[PET-OMat-S (machine-learned potential)] TiNiGeSi [Pm], +3% uniaxial strain along [100]: energy relative to the unstrained cell = 4.961 meV/atom, uniaxial stress, positive in tension = 3.777 GPa
[PET-OMAD-S (machine-learned potential)] AlGa3O6 [Cm], (010) plane strained biaxially by +2%: energy relative to the unstrained cell = 9.274 meV/atom, mean in-plane stress, positive in tension = 7.069 GPa
[PET-OMat-S (machine-learned potential)] AgAuS [Fddd], (001) plane strained biaxially by -1.2%: energy relative to the unstrained cell = 0.659 meV/atom, mean in-plane stress, positive in tension = -0.407 GPa
[PET-OMAD-S (machine-learned potential)] Zn2AgBiO4 [Pmc21], +1.5% biaxial strain in the (001) plane: energy relative to the unstrained cell = 3.306 meV/atom, mean in-plane stress, positive in tension = 2.540 GPa
[DFT-LDA] Ge2SiN4 [P21/m], +2.4% biaxial strain in the (001) plane, other dimensions held (remark: doubtful): energy relative to the unstrained cell = 19.61 meV/atom
[SevenNet-l3i5 (machine-learned potential)] Ga2Al2GeO8 [Cm], uniaxially strained by -1% along [001]: energy relative to the unstrained cell = 0.749 meV/atom, uniaxial stress, positive in tension = -2.274 GPa
[PET-OMat-S (machine-learned potential)] Ni2InSb [Pmma], uniaxially strained by +1% along [001]: energy relative to the unstrained cell = 0.372 meV/atom, uniaxial stress, positive in tension = 0.701 GPa
[DFT (PBE)] CdZnO2 [P3m1], (0001) plane strained biaxially by +2.4%: energy relative to the unstrained cell = 6.282 meV/atom, mean in-plane stress, positive in tension = 2.979 GPa
[rigid-ion Morse (force field)] SnGeO4 [Pmn2_1], [100] axis strained by +4.5%, remaining dimensions unchanged: energy relative to the unstrained cell = 26.70 meV/atom, uniaxial stress, positive in tension = 16.89 GPa
[PBEsol+SOC] Pb2SSe [P4/mmm], (110) plane strained biaxially by +1.2%: energy relative to the unstrained cell = 3.518 meV/atom, mean in-plane stress, positive in tension = 1.725 GPa
[rev-vdW-DF2] beta-SnSe [Cmcm], uniaxially strained by -1% along [100]: energy relative to the unstrained cell = 0.518 meV/atom, uniaxial stress, positive in tension = -0.599 GPa
[DFT-LDA] MgCdHg3ZnTe6 [P1], uniaxially strained by +1.2% along [010]: energy relative to the unstrained cell = 0.603 meV/atom, uniaxial stress, positive in tension = 0.526 GPa